Calculated properties

h-boron nitride, oxygen–silicon complex (O_N–Si_B), at the measured lattice, charge -1, spin 1/2, about C1 symmetry, nucleus: B with 3 N at 1.43 to 1.46 Å, 2.69 Å from the atom with the most spin by HSE06 (remark: this charge is never the stable one; in a test radical the isotropic part was over 25% off the all-electron value) => smallest-magnitude ¹¹B A-tensor principal component 10.7 MHz, intermediate-magnitude principal value of the ¹¹B hyperfine tensor 11.5 MHz, ¹¹B hyperfine tensor eigenvalue of largest magnitude 14.0 MHz, part of the ¹¹B hyperfine constant a_iso due to core-electron spin polarization -0.41 MHz